Simulation summary

r2SCAN+U run on Y3MoO6 in R-3, #148 finished: mean on-site interatomic force constant (IFC) for Y = 251 N/m, mean on-site interatomic force constant (IFC) for Mo = 354 N/m, mean on-site interatomic force constant (IFC) for O = 174 N/m
r2SCAN and HSE06 run on CuAs2O6 in C2/m, #12 finished: high-frequency dielectric constant = 3.92, lattice contribution to the static dielectric constant = 6.46, refractive index = 1.98, optical birefringence = 0.168, normal-incidence reflectance below the band gap = 0.108, electronic polarizability = 10.5 Å³ per formula unit
r2SCAN+rVV10 run on ordered Ba0.5Sr0.5S in R-3m, #166 finished: root-mean-square displacement of Ba along one axis at 0 K = 0.039 angstrom, root-mean-square displacement of Sr along one axis at 0 K = 0.043 angstrom, root-mean-square displacement of S along one axis at 0 K = 0.055 angstrom
DFT (r2SCAN) run on CrSiAsO in Pmc21, #26, calculated at 600 K finished: cubic anharmonic force as a percentage of the harmonic force at classical thermal displacements = 26, percent 4-phonon contribution to τ⁻¹ of heat-carrying phonons = 14, off-diagonal contribution to lattice thermal conductivity in percent = 28
DFT (r2SCAN) run on Sr2PdHfO6 in P21/c finished: max. polar LO freq. = 736 cm-1
HSE06 + SOC run on Na3Ir(NO2)6 (sodium hexanitritoiridate(III)) in R-3m, #166, conduction electrons (remark: The electrons are so heavy that they may hop rather than move in bands, which the calculation assumes) finished: Seebeck coefficient at 600 K and a carrier concentration of 1e+18 cm⁻³ = -805 uV/K, Seebeck coefficient at 600 K and a carrier concentration of 1e+19 cm⁻³ = -607 uV/K, Seebeck coefficient at 600 K and a carrier concentration of 1e+20 cm⁻³ = -408 uV/K, Seebeck coefficient at 600 K and a carrier concentration of 1e+21 cm⁻³ = -205 uV/K
DFT (r2SCAN) run on Ca8N4Se in F-43m, at 300 K finished: median mean free path of heat carriers = 24 nm, median heat-carrier speed = 2.8 km/s, median τ of heat-carrying phonons = 8.2 ps
DFT (r2SCAN) run on ZnB4O7 in Cmcm, at 300 K finished: cubic anharmonic force as a percentage of the harmonic force at classical thermal displacements = 10, percent 4-phonon contribution to τ⁻¹ of heat-carrying phonons = 3, off-diagonal contribution to lattice thermal conductivity in percent = 2